Computed values

TaMoSTe₃ (space group P3m1, No. 156) | GGA-PBE | calculated band gap 0.00 eV